First-principles data

With PBEsol on HSE06 geometries, we obtain for a substitutional arsenic impurity at the aluminum site in AlN (charge -3, spin 1/2, about C1 symmetry, nucleus: As with 1 N at 2.01 Å and 2 Al at 2.52 to 2.58 Å, part of the defect and with the most spin) (remark: this charge is never the stable one; the isotropic part lacks core polarization; in a test radical the isotropic part was over 25% off the all-electron value) a ⁷⁵As isotropic hyperfine coupling constant a_iso of 140 MHz and a ⁷⁵As dipolar hyperfine coupling A_dip (A∥ = A_iso + 2A_dip) of 168 MHz. With rev-vdW-DF2, we obtain for the CH3C(C)CH* + O* → CH3C(C)C* + OH* step on the (0001) surface of Ru a d(C–H) at the transition state for the bond being cleaved of 1.53 Å, a H-O bond length in the transition state (forming bond) of 1.27 Å, an imaginary frequency of the transition state (magnitude, rigid slab) of 1680 cm-1, a net Bader charge of the adsorbate at the transition state of -1.53 e and a ΔE_ZPE‡ for the forward reaction of -0.17 eV. With scalar-relativistic MP2, we obtain for an isolated pair of neutral Si and Re atoms (lowest electronic state found, classical scattering by the repulsive part of the potential, by centre-of-mass energy) (remark: not checked against measurements; less sure, as one determinant describes the pair poorly) a momentum transfer cross-section σ_mt at a collision energy of 100 eV of 3.93 Å² and a momentum transfer cross-section σ_mt at a collision energy of 300 eV of 2.43 Å². With LDA, we obtain for Ga0.75Sc0.25N with 16.7% cation-site In doping in the layered-hexagonal (h-BN-type) phase, layers held planar (zero external stress, random alloy modelled by one Ga28Sc12In8N48 SQS) (remark: not checked against measurements) a unit-cell edge length a of 3.453 Å and a lattice constant c of 4.588 Å. Calculations on a shorted capacitor of tetragonal (P4mm) PbTiO3 (001) between Pt(001) electrodes (9 cation planes thick, ending in PbO, fcc Pt strained to fit the film, abrupt single-domain model) with PBEsol on r2SCAN+rVV10 geometries (remark: the same calculation in HSE06 missed its lab check; the film is so thin that its interfaces distort its middle) yield an electron Schottky barrier height with polarization pointing away from the interface of 1.04 eV, an n-type Schottky barrier with polarisation pointing towards the interface of 0.80 eV, a hole injection barrier at the electrode from which the polarization points away of 0.63 eV and a φ_Bp at the interface where P points from the film into the electrode of 0.87 eV. Calculations on Te on O's site in alpha-quartz SiO2 (P3221) (in its lowest form at each charge) with DD-r2SCAN (remark: not checked against measurements) yield a relaxation volume in charge state 0 of 54.5 Å3, a dE_f/dε for biaxial strain in the (001) plane, tension positive, q = 0 of -232 meV/%, a strain derivative of the defect formation energy for uniaxial stress along [100] (tensile strain positive), charge state 0, minimum over defect orientations of -146 meV/% and a highest slope of formation energy vs. tensile strain among defect orientations, uniaxial stress along [100], charge 0 of -66 meV/%. With binary-encounter-Bethe (BEB) theory on Hartree-Fock orbitals with an ωB97M-V threshold, we obtain for gaseous Cu(CNMe) (name: (methyl isocyanide)copper) (remark: not checked against measurements; Hartree-Fock's electronic state may differ from DFT's) a total EI cross section (8 eV) of 1.39 Å², a total EI cross section (10 eV) of 2.16 Å², a total EI cross section (12 eV) of 2.69 Å², a total EI cross section (15 eV) of 3.47 Å², a total EI cross section (20 eV) of 4.88 Å² and a total EI cross section (30 eV) of 7.13 Å². With r²SCAN, we obtain for an In atom (with a share of the trapped electrons; neighbours O at 2.09, 2.21, 2.28 and 2.36 Å; nearest metal Zn at 2.52 Å; 2.92 Å from the defect) at interstitial H (charge -1; as a hydroxyl; nearest metals Zn at 2.6 Å, Ga at 2.7 Å, In at 2.7 Å, Zn at 2.8 Å and Ga at 2.8 Å) in amorphous InGaZnO4 (a-InGaZnO4) (remark: a learned potential made the glass; metals trap two of the electrons, and in HSE06 such forms are almost never as stable as charge +1) a gain ΔN_s in sphere-integrated s-state occupation, referenced to the same atom in the defect-free system of 0.16. Calculations on Pt/1H-WSe2 free-standing monolayer with two adjacent top-face Se monovacancies (one Pt atom) (at the saddle point for penetration through the sheet) with r2SCAN+rVV10 (remark: the path crosses beside the opening) yield a height above the mid-plane of the sheet of -1.90 Å, a net Bader charge of Pt of -0.30 e, a Hirshfeld spin moment of Pt of 0.00 Bohr magnetons, a total magnetic moment of 0 Bohr magnetons, a shortest platinum–selenium distance of 2.31 Å and a shortest platinum–tungsten distance of 2.44 Å. Calculations on the reaction GeH4(g) → GeH3* + H* (dissociative adsorption) at the two atoms of one dimer (bare Si and bare Si) on clean Si(001)-2×1 with a lateral cell of four dimers (1.18 nm² supercell) with r2SCAN+rVV10 yield a bond distance of the new Ge-Si bond in the product state of 2.38 Å and a bond distance of the new H-Si bond in the product state of 1.49 Å. With HSE06 on r2SCAN geometries, we obtain for an O atom (bonded to 4 Zn at 1.92 to 2.03 Å) in amorphous In-Ga-Zn oxide (In:Ga:Zn = 1:1:4) (defect-free, quenched sample 2) (remark: such values missed their lab check; a learned potential made the glass) a C_Q (e²qQ/h) of ¹⁷O of 1.92 MHz. With rev-vdW-DF2, we obtain for CH3CCH2(ads) on Mo(110) (remark: this method missed its lab check; some starts fell apart, so it may be short-lived) a formation energy with CH4(g) and H2(g) as reference states of 1.28 eV. With HSE06-D3//r2SCAN+rVV10, we obtain for O3 adsorbed on bare monoclinic HfO2(001) (coverage 0.95 per nm², reacted: split into O2 (on Hf) and O (on Hf and O), 1 O-O bond opened) (remark: the surface is metastable, as it has a lower form; other products may be lower) a reactive adsorption energy from the gas (negative if exothermic) of -1.49 eV. Calculations on the pre-reaction complex in the gas-phase reaction of MoCl5 with Si(OCH3)(OSiH3)3 to give Mo(OSi(OSiH3)3)Cl4 and CH3Cl (doublet; second reactant: a molecular model of a methoxy group; surface modeled: silica) with PW6B95-D3(BJ)//ωB97X-D3(BJ) (remark: not checked against measurements) yield a relative enthalpy at 298 K (vs. separated reactants) of -73.4 kJ/mol. Calculations on the reaction C2H4* → CH2CH* + H* on Ir(111) precovered with 3.9 CH3C per nm² (1.03 nm² cell) with harmonic transition-state theory on r2SCAN+rVV10//rev-vdW-DF2 (remark: the same calculation in rev-vdW-DF2 missed its lab check on clean surfaces' barriers; any barrier to entering the layer is left out) yield a log10 of the unblocked reaction probability per gas-surface encounter at 300 °C (no blocking by the layer) of 0.0. Calculations on a N3≡Ga• dangling bond near the Si3N4/Al0.25Ga0.75N polar-face interfaces (0.6 Å into the Al0.25Ga0.75N from interface 1, the metal face, (0001), of Al0.25Ga0.75N against Si3N4, Fermi level at the VBM of Al0.25Ga0.75N, against H2 molecules) with HSE06 (remark: one site in one model; the defect moves or rebonds away from this site; not checked against measurements) yield a defect formation energy from the H-passivated site, charge state -1 of 3.65 eV. Calculations on a peroxide defect formed by hole self-trapping (charge state +2) in amorphous In-Ga-Zn-O (In:Ga:Zn = 10:1:1) (in a few-Å radius around an O site at the VB edge, original nearest neighbors Zn 1.91 Å, In 2.09 Å, In 2.11 Å) with DD-PBE0 (remark: a learned potential made the glass; not checked against measurements, and a related check on crystals missed; a single hole may be bound too weakly; one site in one model; a lower form of another sort isn't counted) yield an effective electron–electron correlation energy U of -0.80 eV. Calculations on a Zr atom (bonded to 6 O at 2.04 to 2.36 Å; 2.1 Å from the defect's centre; 6.3 Å into the orthorhombic Hf0.5Zr0.5O2 from the interface) at an O vacancy (charge 0; 5.7 Å into the orthorhombic Hf0.5Zr0.5O2 from the interface) in a stack of interface model of orthorhombic Hf0.5Zr0.5O2(100) on a-SiO2 with HSE06 (remark: one small model of the interface; the alloy is an ordered stand-in) yield a ground-state Zr partial charge from intrinsic atomic orbitals of 1.34 e. With harmonic transition-state theory on r2SCAN+rVV10//rev-vdW-DF2, we obtain for the reaction cyclo[CCCHCHCH]* → CHCHCHCC* on Al-terminated RuAl(100) precovered with 5.6 Cl per nm² (supercell area of 1.07 nm²) (remark: the same calculation in rev-vdW-DF2 missed its lab check on clean surfaces' barriers; the surface itself rearranges; the search may have missed a lower arrangement of the layer) a log10(k_−1/s⁻¹), reverse step, T = 300 °C of 3.7. Calculations on LuSi (Cmcm, no. 63) (single-crystalline, specularity parameter p = 0, average over crystal orientations) with r2SCAN + spin-orbit coupling + a Boltzmann size-effect model (remark: not checked against measurements; its bulk resistivity comes from a calculation that missed its lab check) yield a square-wire resistivity at 295 K and 5 nm linewidth of 95.0 μΩ cm, a square-wire resistivity at 295 K and 10 nm linewidth of 62.5 μΩ cm, a square-wire resistivity at 295 K and 20 nm linewidth of 46.2 μΩ cm and a square-wire resistivity at 295 K and 50 nm linewidth of 36.9 μΩ cm. Calculations on one H2 molecule on free-standing monolayer h-BN with a single B vacancy with RPBE-D3(0) on r2SCAN+rVV10 geometries (remark: r2SCAN+rVV10 missed its lab check on the few such cases measured; one such state, which may not be the lowest) yield an energy relative to the free gas (dissociated and chemisorbed) of -5.14 eV. Calculations on the gas-phase dissociation Se(OH)⁺ → Se + OH⁺ with ωB97M-V//ωB97X-D3(BJ) (remark: not checked against measurements) yield a fragmentation energy at 0 K of 6.66 eV. With HSE06 on r2SCAN geometries, we obtain for an H atom (neighbours Zn at 1.72 Å (which has 3 O), Zn at 1.76 Å (3 O); nearest O at 2.48 and 2.79 Å) at an O vacancy holding two H (charge +1; as two H on metals; the missing O was bonded to 4 Zn; nearest metals Zn at 1.8 Å, Zn at 2.1 Å, Zn at 2.5 Å, Zn at 2.8 Å and Ga at 3.4 Å) in amorphous In-Ga-Zn oxide (In:Ga:Zn = 1:3:6) (remark: a learned potential made the glass; the structure isn't a minimum in HSE06; this form is never the stable one in HSE06) an isotropic part of the ¹H hyperfine tensor of 385 MHz, a smallest-magnitude principal value of the ¹H hyperfine tensor of 383 MHz, a middle eigenvalue of the ¹H hyperfine matrix (ordered by magnitude) of 384 MHz and a ¹H hyperfine coupling tensor principal component (largest in magnitude) of 386 MHz. With PBE0-D3(BJ)//ωB97X-D3(BJ), we obtain for the gas-phase dissociative ionization e⁻ + Zn(CH2Ph)Cl → ZnCl⁺ + CH2Ph + 2 e⁻ (remark: not checked against measurements) a thermochemical threshold at 0 K of 11.48 eV.